DFT results

Formula	System	Functional	Remark	Result
amorphous InGaZnO4 generated with a cooling rate of 3 K/ps	Zn atom (neighbours O at 1.90, 1.93, 2.02 and 2.09 Å; nearest metal Zn at 2.88 Å; 2.78 Å from the defect) at interstitial H (charge 0; as H on metal; nearest metals Zn at 1.8 Å, Ga at 2.7 Å, Zn at 2.8 Å, Ga at 3.1 Å and Ga at 3.2 Å)	HSE06 on r2SCAN geometries	a learned potential made the glass; the isotropic part lacks core polarization; this form is never the stable one in HSE06	isotropic value of the ⁶⁷Zn hyperfine A tensor -5.0 MHz; zinc-67 principal hyperfine parameter A of smallest magnitude -4.3 MHz; intermediate-magnitude ⁶⁷Zn A-tensor principal component -5.2 MHz; ⁶⁷Zn hyperfine coupling Azz (largest-magnitude principal value) -5.5 MHz
α-cristobalite SiO2(101) with 2.4 OSiMe3 and 2.4 OH per nm²	C atom (in a molecule with no bond to the surface; bonded to 3 H and C; 3.3 Å above the adsorbate-free surface's top heavy atom) of intact adsorbed acetylacetone (enol), coverage 0.61 per nm²	HSE06 ΔSCF on r2SCAN+rVV10 geometries	its lab check passed, but had no case like this; one of several forms of this termination; at best metastable, as a reacted form is lower	C 1s binding energy (referenced to the vacuum level of the adsorbate-free surface, calibrated to one measured line) 291.12 eV